Calculated properties

PET-OMAD-S (machine-learned potential) predicts that cubic CdZnGa$_{4}$O$_{8}$ (space group F$\bar{4}$3m) (+2% strain applied along the [001] axis) has an energy relative to the unstrained cell of 1.474 meV/atom and a uniaxial stress, positive in tension of 2.086 GPa.

PBEsol gives trigonal CdAs$_{2}$O$_{6}$ (space group P$\bar{3}$1m) ((0001) biaxial strain, ε = +1.5%) an energy relative to the unstrained cell of 5.797 meV/atom and a mean in-plane stress, positive in tension of 5.752 GPa.